First-principles data

At the DFT (LDA) level, Cd3In3P3SeS2 [Cm] (remark: doubtful: it includes the strain energy of another functional's geometry) shows an alloy formation enthalpy from the R3m parent compounds CdInPS and CdInPSe of -0.169 meV atom⁻¹.